We ran r²SCAN+rVV10 on the etch step (*Br)2(*O)2(*OH)Zn → the surface without it + ZnBr2(g) (ZnBr2 leaving; once the site has reacted with 2 HBr) on bare wurtzite ZnO(10-10) (1.34 nm² cell) (remark: it's only for a move to another site; the saddle may be that of another motion) and found that its ΔZPE of the barrier is -0.01 eV.
We ran r²SCAN+rVV10 on the reaction Sb(CH3)3(g) → Sb(CH3)2* + CH3* (dissociative adsorption; Sb(CH3)2 goes to the As atom and CH3 to the Ga atom) at two bonded surface atoms (bare Ga and bare As) on clean GaAs (110) facet (surface supercell of 1.35 nm²) and found that its zero-point vibrational contribution to the activation energy out of the adsorbed precursor state is -0.06 eV, its ZPE correction to the transition state energy, referenced to the separated reactants is 0.00 eV, its zero-point energy correction to the adsorption energy before reaction is 0.06 eV and its change in zero-point energy from the separated reactants to the product is 0.03 eV.
We ran r²SCAN+rVV10 on the ligand transfer F* + AlCl3 → Cl* + AlFCl2, which hands Cl to a top Si atom (originally bonded to 3 O and 1 F) on amorphous SiO2 with 4.1 F/nm² (cell area 1.45 nm²) (remark: one patch of a glass that a learned potential made; the surface is metastable, as it has a lower form) and found that its ZPE correction to Ea (from the adsorbed state) is -0.01 eV, its ZPE correction to the transition-state energy (vs. separated reactants) is 0.01 eV, its zero-point correction to the adsorption energy before reaction is 0.02 eV and its zero-point vibrational energy correction to the overall reaction energy, separated reactants to separated products is -0.01 eV.
We ran r²SCAN+rVV10 on the etch step (*Si)2(*SiH)Si• + CHF3(g) → (*Si)2(*SiH)SiF + CHF2(g) (the dangling bond taking F from CHF3) on (2×1) Si(100) with one hydrogen atom chemisorbed on each atom of the surface dimers (in-plane cell area of 1.18 nm²) and found that its barrier ZPE correction (referenced to the adsorbed initial state) is -0.08 eV, its zero-point energy correction to the TS energy with respect to the isolated reactants is -0.07 eV, its ZPE correction to the reactant adsorption energy is 0.02 eV and its zero-point contribution to ΔE_rxn from separated reactants to separated products is -0.09 eV.